We ran PET-OMAD-S (machine-learned potential) on TaRh2 (Cmmm) (remark: without LO-TO splitting) and found that its highest zone-center phonon frequency is 225 cm⁻¹.
We ran HSE on tetragonal Co₂YGe₂ (No. 139) (+3% biaxial strain in the (001) plane) and found that its volume is 16.0 Å³ per atom.
We ran PET-MAD-S 1.6 (machine-learned potential) on tetragonal HgCuInSiS₄ (No. 82) (on the lattice of AgCuHgSiS4) (remark: without LO-TO splitting) and found that its highest zone-center phonon frequency is 535 cm⁻¹.
When trigonal AlGa₃AsSb₃ (No. 156) is calculated with LDA, the volume is 26.5 Å³ per atom.
When tetragonal ZnCuAgSiSe₄ (No. 82) is calculated with PET-OMat-S (machine-learned potential), the lowest optical phonon at the zone centre (negative if imaginary) is 41.07 cm⁻¹.
When hexagonal titanium monoaluminide (TiAl) (No. 194) is calculated with r²SCAN, the density is 3.747 g/cm³, the mean distance to the nearest neighbour is 2.842 Å, the lattice constant a is 2.883 Å, the lattice constant c is 9.213 Å and the mean distance from the Ti site to its 12 nearest neighbours is 2.863 Å. As measured, TiAl (P4/mmm) has a density of 3.91 g/cm³.
When monoclinic In₃Na₂BrCl₄ (No. 12) is calculated with r²SCAN, the hole mass (harmonic mean over directions) is 0.928 m_e, the highest zone-centre vibration of the computed cell is 203.7 cm⁻¹ and the energy of mixing from Na2In3Br5 and Na2In3Cl5 in the C2/m structure is -3.049 meV/atom.
We ran PBEsol+D3(BJ) on rhombohedral SnLa₂CaO₆ (No. 146) and found that its computed smallest direct gap is 4.133 eV.
When monoclinic germanium(II) sulfide (GeS) (No. 11) is calculated with HSE06+D3(BJ) (remark: doubtful), the computed band gap is 0.52 eV. Experimentally, GeS (orthorhombic) has a band gap of 1.6 eV (indirect).
We ran HSE on monoclinic InLaF₄ (No. 15) and found that its formation energy is -3.37 eV per atom.
When tetragonal SnHfGe₂O₈ (No. 82) is calculated with GGA-PBEsol, the lowest optical phonon at the zone centre (negative if imaginary) is 123.2 cm⁻¹, the mean electronic relative permittivity is 4.925, the mean lattice thermal conductivity at 300 K is 6.261 W/(m K), the lattice thermal conductivity across the c axis at 300 K is 7.274 W/(m K), the lattice thermal conductivity along the c axis at 300 K is 4.235 W/(m K) and the mean lattice thermal conductivity at 300 K with a single isotope of each element is 6.321 W/(m K).
We ran HSE on cubic AgMoFr₂I₆ (No. 225) and found that its density is 5.704 g/cm³, its mean distance to the nearest neighbour is 3.120 Å, its lattice constant a is 11.80 Å and its mean distance from the I site to its 2 nearest neighbours is 2.950 Å.
We ran PET-OMat-S+D3(BJ) (machine-learned potential) on trigonal GaIn₃B₂P₆ (No. 156) (remark: without LO-TO splitting) and found that its highest zone-center phonon frequency is 756 cm⁻¹.
When monoclinic Bi₃Zn₂Ba₄P (No. 8) is calculated with HSE, the density is 6.234 g/cm³, the mean distance to the nearest neighbour is 2.962 Å, the lattice constant a is 15.59 Å, the lattice constant b is 6.962 Å, the lattice constant c is 7.265 Å and the β of the conventional cell is 115.4 °.
We ran r²SCAN+SOC on rhombohedral PtHfS₂ (No. 166) and found that its volume is 20.1 Å³ per atom.
We ran r²SCAN+D3(BJ)-ATM on monoclinic Sr₆Te₄SSe (No. 12) and found that its volume is 34.3 Å³ per atom.